Calculated properties

We ran MS2 on IrPdO4 [Cmmm] ((001) plane strained biaxially by +1.5%) and found that its magnetic moment is 0.20 μB per atom.
We ran r²SCAN on Fe3Ni3SbAs2 [P-62m] (remark: not the ground state) and found that its magnetic moment is 0.95 μB per atom.
We ran GGA-PBEsol on Fe4CoNi [P2/m] and found that its magnetic moment is 2.14 μB per atom.
When Fe3MoAl2 [P3m1] is calculated with HSE, the magnetic moment is 1.33 μB per atom.
We ran GGA-PBEsol on MgMn3SeSTe2 [Pm] (in the unit cell of MgCd3SeSTe2) and found that its magnetic moment is 1.88 μB per atom.
We ran AM05 on Gd3YO [Pm-3m] (at 0.5 GPa) and found that its magnetic moment is 4.30 μB per atom.
We ran mTASK on FeCo3Pd2 [P2/m] (in the unit cell of FeCo3Ni2) and found that its magnetic moment is 1.54 μB per atom.
We ran LDA (VWN) on NbIrCo4 [F-43m] and found that its magnetic moment is 0.89 μB per atom.
When FeCd2 [Cmcm] is calculated with GGA-PBEsol, the magnetic moment is 0.82 μB per atom.
We ran GGA-PBEsol on TiCu [P2_1/m] (in the unit cell of TiPt) and found that its magnetic moment is 0.14 μB per atom.
When MoRuIrO6 [P3m1] ((0001) plane strained biaxially by +1%) is calculated with revTPSS, the magnetic moment is 0.21 μB per atom.
When Co4Ga3Ge [P4/mmm] (+1% strain along [110], no Poisson relaxation) is calculated with r²SCAN, the magnetic moment is 0.30 μB per atom.
When Ru2Ni2GeSi [P4mm] is calculated with LAK, the magnetic moment is 0.59 μB per atom.
When RbRhF6 [R-3m] is calculated with GGA-PBEsol, the magnetic moment is 0.25 μB per atom.
When Ti3Co2Cu [P4/mmm] ((001) plane strained biaxially by -1.5%) is calculated with LDA, the magnetic moment is 0.00 μB per atom.
We ran HSE12 on ZrRuSn [P-62m] (in the unit cell of ZrRuAl) and found that its magnetic moment is 0.08 μB per atom.